First-principles data

HSE06 gives neutral antisite calcium on the titanium sublattice (Ca_Ti) (site 2 of 2) in CaPbTi₂O₆ [#99] (40-atom host supercell) (remark: doubtful: the moment doesn't fit the electron count, so bands are partly filled on this k-mesh) a calculated largest gap near EF of 2.756 eV, a calculated ε(lowest unoccupied) − ε(highest occupied) of 0.000 eV, a total spin moment ms of the cell of 1 μB and a largest atomic spin magnetic moment of 0.311 μB.
HSE06 predicts that Fe6CoNi [P4/mmm] has a calculated E_gap of 0.00 eV.
HSE06 gives Ra₂PdO₃ [#71] a calculated largest gap near EF of 1.453 eV and a calculated ε(lowest unoccupied) − ε(highest occupied) of 1.453 eV.
r2SCAN+D4 predicts that a Ba₃LaO₄(100) slab [#139] (slab thickness = 10.7 Å) has a calculated E_gap of 0.00 eV.
PBEsol predicts that a neutral vacant hafnium site (Vac_Hf) (site 3 of 3) in Hf₃ZrC₂N₂ [#99] (32-atom supercell, referenced to the pure elements) (remark: doubtful) has a formation energy E_f of 4.63 eV.
r2SCAN+rVV10 predicts that an isolated sheet of MnRhCl₆ [#5] (1-layer) has an electron affinity of 6.42 eV.
r2SCAN predicts that Ga substituting for Ge (site 2 of 2) in Ge2Si3C3 [Pm] (1 in 8) has a density of states within about 0.4 eV of the Fermi energy of 0.119 states/eV per atom.
PBEsol gives neutral antisite zinc on the copper sublattice (Zn_Cu) (site 1 of 2) in Ca₂Cu₃Zn [#69] (36-atom supercell, referenced to the pure elements) a formation energy E_f of -0.27 eV.
r2SCAN+rVV10 gives MgPbSSe [#187] a calculated largest gap near EF of 0.964 eV and a calculated ε(lowest unoccupied) − ε(highest occupied) of 0.964 eV.
PBEsol predicts that Al substituting for Ge in Cs2GeF2Cl4 [I4/mmm] (1 in 4) has a substitutional energy of -1.51 eV.
LDA predicts that a VNi(110) slab [#123] (slab thickness = 10.6 Å) (remark: doubtful: it includes the strain energy of another functional's geometry) has a surface formation energy of 3.19 J/m².
r2SCAN gives a (101̄0) slab of VAl₅ (thickness ≈ 13 Å, indexed as {11-20} in the underlying hexagonal cell, Ga substituted for the outermost Al) (remark: doubtful) a magnetization M of 0.17 μB per atom.